According to r²SCAN+rVV10, C15H17AgN2O2S in No. 2 has an elastic modulus c24 of 0.3 GPa, an elastic modulus c25 of -1.6 GPa, an elastic modulus c26 of 0.6 GPa, an elastic modulus c34 of 0.0 GPa, an elastic modulus c35 of -2.4 GPa and an elastic modulus c36 of -1.2 GPa.
At the DFT-r2SCAN level, Sc3AlSi2 in Immm shows an elastic modulus c44 of 65.9 GPa, an elastic modulus c55 of 43.4 GPa and an elastic modulus c66 of 105 GPa.
According to DFT-r2SCAN, Ru3 Ta1 Ti2 in No. 123 has an elastic modulus c11 of 412 GPa, an elastic modulus c12 of 143 GPa, an elastic modulus c13 of 160 GPa, an elastic modulus c33 of 423 GPa, an elastic modulus c44 of 94.9 GPa and an elastic modulus c66 of 98.6 GPa.
At the DFT-r2SCAN level, magnesium hafnate in No. 62 shows an elastic modulus c44 of 99.3 GPa, an elastic modulus c55 of 102 GPa and an elastic modulus c66 of 79.4 GPa.
According to r²SCAN+rVV10, Ge2SiSe6 in C2/c has an elastic modulus c11 of 45.0 GPa, an elastic modulus c12 of 23.1 GPa, an elastic modulus c13 of 14.1 GPa, an elastic modulus c22 of 29.6 GPa, an elastic modulus c23 of 14.5 GPa and an elastic modulus c33 of 36.3 GPa.
According to DFT-r2SCAN, C1 P1 Ru2 Tb1 in No. 63 has an elastic modulus c44 of 65.5 GPa, an elastic modulus c55 of 103 GPa and an elastic modulus c66 of 80.8 GPa.
At the DFT-r2SCAN level, Ag2CuF4 in C2/m shows an elastic modulus c46 of 0.9 GPa.
According to DFT-r2SCAN, zinc-blende GaP in F-43m has an elastic modulus c11 of 142 GPa, an elastic modulus c12 of 60.5 GPa and an elastic modulus c44 of 73.2 GPa. When it is measured, the C11 is 141.2 GPa (zincblende, single crystal, 300 K, n-type, 1-8e16 cm-3), the C12 is 62.5 GPa (cubic, single crystal) and the C44 is 70.47 GPa (single crystal, 300 K).